r2SCAN ΔSCF gives a Sc-for-Si substitution (ScSi) in 4H-SiC (P63mc) (4H polytype, charge -1, on the Si site with 4 C at 1.88 to 1.89 Å, atom: Si with 4 C at 1.82 to 1.90 Å, 3.1 Å from the defect) (remark: such values missed their lab check; the frozen core may make Si's shifts 10 to 20% too large) a Si 2p binding energy shift with respect to the corresponding site in the pristine bulk of -0.51 eV, a Si 2p XPS chemical shift vs. the mean of all silicon sites in the defect-free crystal of -0.52 eV, a Si 2p BE shift due to initial-state effects, relative to the same lattice site in the pristine bulk of -0.50 eV and a core-hole screening component of the silicon 2p XPS chemical shift vs. the same crystallographic site in the defect-free crystal of -0.01 eV.
rev-vdW-DF2 gives subsurface interstitial F under the Si-terminated tetragonal WSi2(112) surface (the most weakly bound atom of an adsorbed layer of 9.7 F atoms/nm² (8 per cell), with the others left on the surface, most stable site 2.15 to 4.3 Å deep) (remark: this method missed its lab check on pure metals; metastable, as a structure with a displaced host atom lies lower; reference state: metastable, as a structure with another adatom moved lies lower) an energy with respect to surface-adsorbed F of 4.78 eV.